DFT results

formula & system & theory & remark & result \\
\hline
amorphous SiO2 surface bearing 4.1 OH groups per nm² & reaction [C2F3O2]* + MoCl5 → Cl* + [C2F3O2]MoCl4 at a full inhibitor layer of CF3COOH (bound by CF3COOH + OH* → C2O2F3* + H2O; 3.4 per nm²), less one molecule per cell,, 1.45 nm² cell & HSE06-D3(BJ)//r2SCAN+rVV10 & not checked against measurements; one patch of a glass that a learned potential made; the slab has a lower form & apparent activation energy relative to the separated reactants 1.38 eV; activation barrier relative to the adsorbed state 2.15 eV; reaction energy from the separated reactants to the adsorbed products -0.14 eV; energy of the separated products relative to the separated reactants 0.22 eV \\
clean W(110) & reaction HfCp(NMe2)3 → C11H22HfN3* + H* (by C-H scission; HfCp(NMe2)3 = (cyclopentadienyl)tris(dimethylamido)hafnium) at a full inhibitor layer of methanethiol (bound by MeSH → CH3S* + ½ H2; 8.1 per nm²), 1.48 nm² cell & rev-vdW-DF2//r2SCAN+rVV10 & not checked against measurements & apparent activation energy relative to the separated reactants 2.98 eV; activation barrier relative to the adsorbed state 3.60 eV; ΔE_TS, inhibited minus uninhibited surface, each at its best site 5.64 eV \\